First-principles data

crystal, space group, theory, result
Y2InBi, Cmcm, r2SCAN+rVV10, mean Bader basin volume (Y) 18.2 Å³; mean Bader basin volume (In) 36.9 Å³; mean Bader basin volume (Bi) 45.5 Å³
Sr3Se2S, Immm, r2SCAN+rVV10, volume 29 Å³ per atom
AuSbSe, Cm, r2SCAN+rVV10, states at Fermi level with spin-orbit coupling 0.22 per eV per atom
ZrTa2NbB4, Pmm2, DFT (r2SCAN), states at the Fermi level per eV per atom of its element (Zr 4d) 0.33; states at the Fermi level per eV per atom of its element (Ta 5d) 0.37; states at the Fermi level per eV per atom of its element (Nb 4d) 0.46; states at the Fermi level per eV per atom of its element (B 2p) 0.047
Zr10AuBi6, P-31m, DFT (r2SCAN), states at the Fermi level 0.67 per eV per atom
Sc5Co2In2Ga, P4/mbm, DFT (r2SCAN), "electrons per atom (filled shells, Sc 3d) 1.9; band centre from the Fermi level (filled shells, Sc 3d) -1.69 eV; electrons per atom (filled shells, Co 3d) 8.0; band centre from the Fermi level (filled shells, Co 3d) -1.78 eV; electrons per atom (filled shells, In 5s) 1.2; band centre from the Fermi level (filled shells, In 5s) -5.82 eV"
Ce3Ni2B2N3, I4/mmm, DFT (r2SCAN), mean Bader basin volume (Ce) 17.4 Å³; mean Bader basin volume (Ni) 11.8 Å³; mean Bader basin volume (B) 6.7 Å³; mean Bader basin volume (N) 13.4 Å³
RbLuMo2O8, P-3m1, hybrid DFT (HSE06), calculated band gap 5.6 eV
MgNi2Zn, P4/mmm, DFT (r2SCAN), mean Bader basin volume (Mg) 4.9 Å³; mean Bader basin volume (Ni) 15.6 Å³; mean Bader basin volume (Zn) 13.5 Å³
Ba3Pd4Si4, Immm, DFT (r2SCAN), elastic constant (C11) 115 GPa; elastic constant (C12) 50.6 GPa; elastic constant (C13) 58.9 GPa; elastic constant (C22) 105 GPa; elastic constant (C23) 57.8 GPa; elastic constant (C33) 119 GPa
Y2Si4CN6, P21/c, DFT (r2SCAN), distance to the next valence band 0.00 eV
KSc5Se8, C2/m, r2SCAN+rVV10, "electrons per atom (filled shells, K 3p) 6.0; band centre from the valence band top (filled shells, K 3p) -14.02 eV; electrons per atom (filled shells, Sc 3d) 1.6; electrons per atom (filled shells, Se 4p) 4.8; band centre from the valence band top (filled shells, Se 4p) -2.20 eV"
PSI, P212121, r2SCAN+rVV10 shifted to the HSE06 gap, refractive index at long wavelengths 2.49; electronic permittivity 6.21; refractive index at 589 nm 2.70; birefringence at long wavelengths 0.493; birefringence at 589 nm 0.658; Abbe number 8.2
BaSr2Pt7B2, R-3m, DFT (r2SCAN), permittivity at 633 nm (ε1) -5.2; permittivity at 633 nm (ε2) 15
TmFe5P3, Pnma, DFT (r2SCAN), net moment without 4f moments 0.00 μB per formula unit
EuNi2Cu3, P6/mmm, DFT (r2SCAN), absorption of a small sphere in water (400 to 700 nm) 18 μm²/μm³; absorption of a small sphere in water (700 to 1350 nm) 5.0 μm²/μm³
MgCuAl3, P21/m, DFT (r2SCAN), volume 16 Å³ per atom
Na2AgPaS4, P2/m, DFT (r2SCAN), mean Bader basin volume (Na) 9.3 Å³; mean Bader basin volume (Ag) 18.9 Å³; mean Bader basin volume (Pa) 18.8 Å³; mean Bader basin volume (S) 30.1 Å³
LiMnAs2O7, P1, r2SCAN+U, "electrons per atom (filled shells, O 2p) 5.0; band centre from the valence band top (filled shells, O 2p) -3.30 eV"
TiV3Pd12, P4/mmm, DFT (r2SCAN), mean Bader charge (Ti) 1.59 e; mean Bader charge (V) 1.26 e; mean Bader charge (Pd) -0.45 e
La2Pd2Cu, C2/m, DFT (r2SCAN), colour CIELAB (L*) 74; colour CIELAB (a*) 3; colour CIELAB (b*) 2; colour CIELAB (C*) 4
WMo3, Pm-3n, DFT (r2SCAN), mean Bader basin volume (W) 17.7 Å³; mean Bader basin volume (Mo) 15.3 Å³
CsCl-type MgRh, -, DFT (r2SCAN), unscreened plasma energy of free electrons 7.20 eV; lowest plasmon 15.33 eV; plasmonic quality −ε1/ε2 at 633 nm 0.49; sunlight absorbed by an opaque piece 31 %; daylight through a 10 nm film 38 %; mean interband ε2 from 800 to 2500 nm 14
nickel molybdate, Cmcm, r2SCAN+U, elastic constant (C44) 56.6 GPa; elastic constant (C55) 43.7 GPa; elastic constant (C66) 43.1 GPa
SrBiBS4, P21/m, DFT (r2SCAN), calculated least direct gap 2.14 eV; calculated band gap with spin-orbit coupling 1.58 eV
NaGa4, I4/mmm, DFT (r2SCAN), reflectance (450 nm) 63 %; reflectance (550 nm) 60 %; reflectance (633 nm) 61 %; reflectance (650 nm) 61 %
Ag3AuSeS, I213, DFT (r2SCAN), gap slope with pressure 30.4 meV/GPa; calculated gap slope with log volume -1.82 eV; calculated least direct gap slope with log volume -1.82 eV; hydrostatic bulk modulus 59.9 GPa
Cs3SbTe4, I-43m, r2SCAN+rVV10 shifted to the HSE06 gap, refractive index at long wavelengths 2.34; electronic permittivity 5.47; refractive index at 589 nm 3.14; onset of direct absorption at 1 per μm 2.02 eV; calculated onset above band gap 0.48 eV; onset of direct absorption at 10 per μm 2.22 eV
C9H10ClNO5S, P-1, r2SCAN+rVV10, energy above hull 357 meV/atom; cohesive energy 4.61 eV/atom; density 1.70 g/cm³
CaY2As2, P4/mbm, DFT (r2SCAN), field gradient Vzz (As) 1.01 ×10²¹ V/m²; field gradient's asymmetry (As) 0.69; quadrupole coupling size (As) 7.59 MHz; highest NQR line (As) 4.08 MHz
RbK2PbCl5, Immm, r2SCAN+rVV10, hole mass (along a) 0.23 m_e; hole mass (along b) 2.1 m_e
La2Rh5C3, P4/mbm, DFT (r2SCAN), field gradient Vzz (La) 3.60 ×10²¹ V/m²; field gradient's asymmetry (La) 0.54; quadrupole coupling size (La) 17.9 MHz; highest NQR line (La) 3.73 MHz